Computed values

Compound	Space group	Case	Theory	Remark	Result
intermetallic MnAl	P1̄	elements: metals	r2SCAN meta-GGA	-	lowest antisite pair formation energy 0.14 eV
Fe₅GeB₂	I4/mcm	-	r2SCAN meta-GGA	-	rigidity modulus 113 GPa; tensile modulus 285 GPa
In₃P₃Se₄S₈	C2	(001) face	HSE06, as a correction to r2SCAN+rVV10	-	HSE06 ionization potential of the most stable surface 6.99 eV; HSE06 electron affinity 4.06 eV
NaBaLaWO6	P21	-	r2SCAN+U	-	density 6.80 g/cc; energy above the lowest-energy combination of other phases -16 meV atom⁻¹
Li8Sr3Ca3Si4N12	P2	-	r2SCAN meta-GGA	-	density 3.43 g/cc; energy above the lowest-energy combination of other phases -1 meV atom⁻¹; cohesion energy 4.46 eV atom⁻¹
vanadium telluride V₇Te₁₀	P1̄	-	r2SCAN+rVV10 (on a learned potential's structures, which DFT didn't relax again where its forces were small, with any size correction from that potential's own relaxations)	-	diffusion barrier of interstitial hydrogen along the most favourable path 0.23 eV
Cu₆MnHfSb₆F₄₂	R3̄	-	r2SCAN meta-GGA	-	volume 15 Å^3/atom
intermetallic Zn₄In	Cmcm	-	r2SCAN meta-GGA	-	heat of formation 0.1 eV atom⁻¹
Ba4Nd2Cu5TaO14	P4/mbm	-	r2SCAN meta-GGA	-	volume 14 Å^3/atom
CdSiTe₃	C2/m	-	r2SCAN+rVV10	-	density 5.03 g/cc; energy above the lowest-energy combination of other phases 186 meV atom⁻¹; cohesion energy 2.78 eV atom⁻¹
intermetallic Mn₃Cu	P4/nmm	-	r2SCAN meta-GGA	-	rigidity modulus 52 GPa; tensile modulus 131 GPa
magnesium titanium oxide Mg₄Ti₃O₁₀	P1̄	-	HSE06 hybrid DFT	-	calculated smallest direct gap 4.63 eV; density 3.59 g/cc; energy above the lowest-energy combination of other phases 45 meV atom⁻¹
CuGaSnS4	I-4	-	HSE06 hybrid DFT	-	heat of formation -0.6 eV atom⁻¹
cubic PbTiO₃	-	(100) face	r2SCAN meta-GGA	-	γ_surf 0.8 J m⁻²
palladium arsenide Pd₁₅As₂	R3̄	-	r2SCAN meta-GGA	-	density 11.13 g/cc; energy above the lowest-energy combination of other phases 30 meV atom⁻¹; cohesion energy 4.12 eV atom⁻¹; DOS at the Fermi level 0.50 per eV per atom
YInS2	C2	-	r2SCAN+rVV10	-	volume 26 Å^3/atom
silver tin phosphide Ag₃Sn₅P₆	I4̄2m	(001) face	r2SCAN meta-GGA	-	workfunction 4.5 eV
K5TeSe2	I4/m	-	r2SCAN meta-GGA	-	calculated smallest direct gap 0.51 eV
NiSnF8	Imm2	-	r2SCAN+rVV10	-	heat of formation -2.1 eV atom⁻¹
CaAlSiN3	Cc	-	HSE06 hybrid DFT	-	heat of formation -1.4 eV atom⁻¹
CaLu₅Sc₅SiO₁₈	Cm	-	r2SCAN0	-	net magnetization 0.0 μB per atom
ZnIn₄As₄Te	Cc	-	r2SCAN meta-GGA	-	calculated electronic band gap 0.4 eV
bismuth titanium oxide BiTi₈O₇	Cmmm	-	r2SCAN meta-GGA	the magnetic order is undecided	net magnetization 0.1 μB per atom
B2 TiCo	Pm-3m	-	r2SCAN meta-GGA	-	highest magnetic moment on any atom 1.40 μ_B; saturation magnetisation μ_0M_s 0.39 T; magnitude of the spin polarisation of the Fermi-level density of states 66 %; energy gain of the FM state over the most stable alternative spin configuration 84 meV per magnetic atom